HfOF₂ in the amorphous phase, reaction HfI3* + F* + SiI4(g) → HfI4* + SiFI3(g) at a top Hf atom (originally bonded to 6 F), cell area 1.39 nm² by HSE06-D3(BJ)//r²SCAN+rVV10 (remark: not checked against measurements; a state may be metastable; one site of one small amorphous model) -> ΔE of ligand uptake 0.20 eV
GaF₃ in the amorphous phase, reaction Ga(C2H5)* + F* + Zn(C2H5)2(g) → Ga(C2H5)2* + ZnF(C2H5)(g) at a top Ga atom (originally bonded to 5 F), cell area 1.39 nm² by r²SCAN+rVV10 (remark: not checked against measurements; a state may be metastable; one site of one small amorphous model) -> ΔE of ligand uptake 0.56 eV